Simulation summary

Q: What does r²SCAN+rVV10 give for SiMe3(NHSiMe3) adsorbed on bare wurtzite ZnO(10-10) (coverage 0.54 per nm², intact) (remark: at best metastable, as a reacted form is lower in r2SCAN+rVV10)?
A: The shortest N_ads–Zn_surf bond distance is 2.13 Å, the minimum H-bond length, adsorbate N-H···O (H···acceptor distance) is 1.95 Å, the largest-magnitude change in Si-N bond length on adsorption (signed) is 0.073 Å, the largest-magnitude change in N-H bond length on adsorption (signed) is 0.031 Å and the largest-magnitude change in Si-C bond length on adsorption (signed) is -0.010 Å.